- MoNa₃Cl₆ (space group P-31c): DFT (PBE) computed least direct gap 1.81 eV
- SnZnTl₂Te₄ (space group I-42m): hybrid DFT (HSE06) computed least direct gap 0.85 eV
- Be₂BO₃Br (space group R32): hybrid DFT (HSE06) computed least direct gap 6.42 eV
- Mg₄KAs₃ (space group P4/mmm): hybrid DFT (HSE06) computed least direct gap 1.82 eV
- PbCaBr₄ (space group C2/m): hybrid DFT (HSE06) computed least direct gap 4.10 eV
- Li7SbTe2 (space group Cmcm): r2SCAN+rVV10 computed least direct gap 1.93 eV
- spinel V₂MgO₄: hybrid DFT (HSE06) computed least direct gap 2.64 eV
- Hg3S2F2 (space group I213): DFT (PBE) computed least direct gap 1.97 eV
- Rb4TiTe4 (space group I-42m): hybrid DFT (HSE06) computed least direct gap 2.30 eV
- Fe₂Ba₃O₇ (space group Cmcm): hybrid DFT (HSE06) computed least direct gap 0.97 eV, density 6.38 g/cm³
- NbKO₂ (space group R-3m): hybrid DFT (HSE06) computed least direct gap 2.37 eV
- ZnCuPS₄ (space group I-4): hybrid DFT (HSE06) computed least direct gap 3.32 eV
- K₂SO₄ (space group Pnma): DFT (r2SCAN) computed least direct gap 6.29 eV
- YKRb₂Br₆ (space group P4₂/m): hybrid DFT (HSE06) computed least direct gap 5.45 eV
- GeBrCl (space group Pmn2₁): hybrid DFT (HSE06) computed least direct gap 2.73 eV
- PtNa₂I₆ (space group P-31m): hybrid DFT (HSE06) computed least direct gap 1.55 eV